Computed values

## two-step (AB) thermal ALD of Rh on single-crystal Rh(111), A = RhCl3, B = NH3, doses: 10 Pa for 2 s then 100 Pa for 10 s, with 5 s purges
a mean-field microkinetic model on r²SCAN+rVV10//rev-vdW-DF2 (worse than guessing on published processes) results
remark: this model missed its lab check; depends on steps whose barriers are unknown; the slab's lower magnetic state isn't used; no growth of Rh; that may be false, as this functional puts deposition too far uphill
net Rh growth per cycle (100 °C): 0.00 atoms/nm²